Computed values

[r2SCAN+rVV10] Ba2 Se5 Zn1 Zr1 in No. 36: electron effective mass = 0.56 electron masses
[r2SCAN+rVV10] I1 Mg1 Sb1 Sr1 in No. 166: electron effective mass = 0.38 electron masses